First-principles data

monoclinic zirconia, Os_Zr, charge -3, spin 1/2, about C1 symmetry, nucleus: Zr with 7 O at 2.06 to 2.22 Å, 3.55 Å from the atom with the most spin; PBEsol on HSE06 geometries (remark: hardly checked against measurements for such a metal; this charge is never the stable one; the isotropic part is numerically unsure by about 3 MHz; the isotropic part lacks core polarization); isotropic ⁹¹Zr hyperfine coupling a -6.99 MHz